compound, space group, system, theory, remark, result, observed
Mo3B2S9, P-62m, temperature: 300, r2SCAN+rVV10, -, lattice thermal conductivity in its best direction at 300 K by the Boltzmann equation in r2SCAN 44.26 W/(m K); mean lattice thermal conductivity with one isotope of each element at 300 K by the Boltzmann equation in r2SCAN 33.03 W/(m K); share of the heat-carrying phonons' scattering that is by four-phonon collisions at 300 K by the Boltzmann equation in r2SCAN 9.2 %; free path beyond which half of the heat is carried at 300 K by the Boltzmann equation in r2SCAN 83.2 nm; lattice thermal conductivity along a at 300 K by the Boltzmann equation in r2SCAN 44.26 W/(m K); lattice thermal conductivity along b at 300 K by the Boltzmann equation in r2SCAN 44.26 W/(m K), -
GaIn2Mg3As3Se3, "Pmn21, No. 31", -, HSE06, -, theoretical band gap 1.05 eV, -
PdNa2H6, "Fm-3m, No. 225", -, HSEsol, -, theoretical band gap 3.75 eV, -
Mg3H4O, "R-3m, No. 166", -, r2SCAN+rVV10, -, bulk modulus 35 GPa, -
Cs2In2TeS3, C2/c, -, r2SCAN+rVV10, -, bulk modulus 26 GPa, -
Zr6HfBa7O21(40-41) slab, "R-3, No. 148", -, r²SCAN, -, surface energy 1.45 J/m2, -
Mo4Nb7Hf, "P-3m1, No. 164", -, PBEsol, -, density 9.94 g/cm³; states at Fermi level 1.03 per eV per atom, -
MgTe, "Fm-3m, No. 225", "temperature: 900, bands: hse06, carriers: electrons, doping: 19", "AMSET without the carriers' screening of phonons (r2SCAN's bands fitted to HSE06's, with spin-orbit coupling)", -, Seebeck coefficient with 10¹⁹ electrons per cm³ at 900 K by AMSET -346 μV/K; peak power factor with electrons at 900 K by AMSET 12.4 μW/(cm K²); peak power factor with electrons at 900 K by AMSET along the best axis 12.4 μW/(cm K²); ratio of the best axis's peak power factor with electrons at 900 K by AMSET to the worst axis's at that doping 1.0; peak figure of merit with electrons at 900 K for an assumed lattice 0.67, -
NiGe(0001) slab, "P6/mmm, No. 191", non-spin-polarized, r²SCAN, -, work function 4.85 eV, -
CuAlO2, I-4m2, -, r²SCAN, -, lattice thermal conductivity along a at 300 K by the Boltzmann equation in r2SCAN 27.94 W/(m K); lattice thermal conductivity along b at 300 K by the Boltzmann equation in r2SCAN 27.94 W/(m K); lattice thermal conductivity along c at 300 K by the Boltzmann equation in r2SCAN 27.79 W/(m K); free path beyond which half of the heat is carried at 300 K by the Boltzmann equation in r2SCAN 34.1 nm; mean lattice thermal conductivity with one isotope of each element at 300 K by the Boltzmann equation in r2SCAN 28.22 W/(m K); share of the heat-carrying phonons' scattering that is by four-phonon collisions at 300 K by the Boltzmann equation in r2SCAN 18.9 %, "CuAlO2 (delafossite, R-3m): thermal conductivity 3.5 W/(m K) (298 K)"
AlGaMgO4(121) slab, "Imma, No. 74", -, r²SCAN, may be polar, surface energy 1.80 J/m2, -
C40 TiSi2(10-10) slab, "P6222, No. 180", -, r²SCAN, -, surface energy 1.92 J/m2, -
Hf7Sr2O16, "R-3, No. 148", -, r²SCAN, -, volume 12.5 Å³/atom, -
HfCuTlS3, "P21/m, No. 11", "temperature: 900, bands: hse06, carriers: electrons, doping: 19", "AMSET without the carriers' screening of phonons (r2SCAN's bands fitted to HSE06's, with spin-orbit coupling)", -, Seebeck coefficient with 10¹⁹ electrons per cm³ at 900 K by AMSET -511 μV/K; peak power factor with electrons at 900 K by AMSET 6.5 μW/(cm K²); peak power factor with electrons at 900 K by AMSET along the best axis 16.8 μW/(cm K²); ratio of the best axis's peak power factor with electrons at 900 K by AMSET to the worst axis's at that doping 13.8; peak figure of merit with electrons at 900 K for an assumed lattice 0.45, -
ThBa2Te4, "Pbam, No. 55", -, HSE06, -, theoretical band gap 1.96 eV, -
B2OS2, "R3m, No. 160", temperature: 300, r2SCAN+rVV10, -, mean lattice thermal conductivity with one isotope of each element at 300 K by the Boltzmann equation in r2SCAN 47.63 W/(m K); share of the heat-carrying phonons' scattering that is by four-phonon collisions at 300 K by the Boltzmann equation in r2SCAN 11.0 %; free path beyond which half of the heat is carried at 300 K by the Boltzmann equation in r2SCAN 113.7 nm, -